Calculated properties

At the PBEsol level, MgO shows a signed birefringence (nε − nω) of 0.000.
At the LDA level, tetragonal InScN₂ (No. 115) (cell parameters taken from InGaN₂) (remark: doubtful) shows a signed birefringence (nε − nω) of -0.018.
At the PBEsol level, cubic Rb₄I₃Br (No. 221) shows a signed birefringence (nε − nω) of 0.000.
According to PBEsol, trigonal Al₆PN₅ (No. 157) has a signed birefringence (nε − nω) of 0.087.
At the PBEsol level, cubic Be₃HgS₄ (No. 215) shows a signed birefringence (nε − nω) of 0.000.
At the LDA level, α-CsCl (No. 221) (pressurized to 6 GPa) shows a signed birefringence (nε − nω) of 0.000.
At the LDA level, rocksalt MgSe shows a signed birefringence (nε − nω) of 0.000.
At the PBEsol level, cubic Ca₄Te₃Se (No. 221) shows a signed birefringence (nε − nω) of 0.000.
According to PBEsol, cubic In₃BP₄ (No. 215) has a signed birefringence (nε − nω) of 0.000.
At the LDA level, NaCl-type BaS (pressurized to 1 GPa) shows a signed birefringence (nε − nω) of 0.000.
According to PBEsol, B3 BeTe (+1.5% biaxial strain parallel to (001)) has a signed birefringence (nε − nω) of -0.034.
At the LDA level, Na5Li3Te4 (P-43m) shows a signed birefringence (nε − nω) of 0.000.